Calculated properties

[DFT-r2SCAN] Tl2Ba2AgO6 (I4/mmm): magnetic moment = 0.00 μB/atom
[r2SCAN+rVV10] InZnAsTe (Pmn21, #31): magnetic moment = 0.00 μB/atom
[DFT-r2SCAN] Li2NiP2 (lithium nickel phosphide) (I-4m2, #119): magnetic moment = 0.00 μB/atom
[DFT-PBEsol] Hf2TcPd (Fm-3m): magnetic moment = 0.00 μB/atom
[DFT (LDA)] IrSnAs (Pmn21): magnetic moment = 0.00 μB/atom
[DFT-r2SCAN] VB3 (vanadium boride) (P6/mmm, #191): magnetic moment = 0.00 μB/atom
[DFT-r2SCAN] titanium monophosphide (P-6m2, #187): magnetic moment = 0.42 μB/atom
[DFT-r2SCAN] Zr2Si3 (zirconium silicide) (Pmmn, #59): magnetic moment = 0.00 μB/atom
[r2SCAN+rVV10] BaSiF6 (R-3m): magnetic moment = 0.00 μB/atom
[DFT-r2SCAN] Ba2AgBi intermetallic (Fm-3m, #225): magnetic moment = 0.00 μB/atom
[DFT-r2SCAN] RePdP6 (rhenium palladium phosphide) (C2/m, #12): magnetic moment = 0.00 μB/atom
[DFT-r2SCAN] TaWB3 (tantalum tungsten boride) (Cmcm, #63): magnetic moment = 0.00 μB/atom
[r2SCAN+rVV10] HgBaSbH (P4/nmm, #129): magnetic moment = 0.00 μB/atom
[r2SCAN+rVV10] BiSnTe4 (bismuth tin telluride) (P-3m1, #164): magnetic moment = 0.00 μB/atom
[r2SCAN+rVV10] KTl2TaSe4 (I-42m): magnetic moment = 0.00 μB/atom
[DFT-PBEsol] LuMgInGa intermetallic (Pmmm, #47): magnetic moment = 0.00 μB/atom
[DFT-r2SCAN] AgScMo2O8 (P-3m1): magnetic moment = 0.00 μB/atom
[DFT-PBEsol] Cs3Zr4Se8 (cesium zirconium selenide) (R3m, #160): magnetic moment = 0.00 μB/atom
[DFT-r2SCAN] Li2CuSiP (Imm2): magnetic moment = 0.00 μB/atom
[DFT-r2SCAN] KAlSn intermetallic (Pnma, #62): magnetic moment = 0.00 μB/atom
[DFT-r2SCAN] CaLa2InH (P4/mmm): magnetic moment = 0.17 μB/atom
[DFT-r2SCAN] LaMgCu2 intermetallic (P63/mmc, #194): magnetic moment = 0.00 μB/atom
[DFT-r2SCAN] Pb(OH)Cl (P63mc): magnetic moment = 0.00 μB/atom
[DFT-r2SCAN] ErMg3 (Fm-3m) (remark: 4f moments left out): magnetic moment = 0.00 μB/atom
[DFT-r2SCAN] SrPaN2 (strontium protactinium nitride) (R-3m, #166): magnetic moment = 0.00 μB/atom
[DFT-PBEsol] LiNbO3-type lithium osmate (R3c, #161): magnetic moment = 0.00 μB/atom
[DFT-r2SCAN] magnesium tungsten oxide (C2, #5): magnetic moment = 0.00 μB/atom
[DFT-r2SCAN] KNbWO6 (Cc): magnetic moment = 0.00 μB/atom
[r2SCAN+D4] GaTeI (P-3m1): magnetic moment = 0.00 μB/atom
[DFT-r2SCAN] YSbTe (P4/nmm, #129): magnetic moment = 0.00 μB/atom
[r2SCAN+U] KCs2SbF6 (R3m, #160): magnetic moment = 0.00 μB/atom
[r2SCAN+rVV10] NaTlO (sodium thallium oxide) (C2/m, #12): magnetic moment = 0.00 μB/atom